Calculated properties

1. Ru(0001), with a quarter layer of O in hcp hollows (2×2), reaction Ru(dmbd)(CO)3 → Ru(dmbd)(CO)2* + CO* (Ru(dmbd)(CO)3 = tricarbonyl(2,3-dimethylbutadiene)ruthenium), 1.01 nm² cell: r2SCAN+rVV10 Bader charge on the reacting C atom in the transition state 0.76 e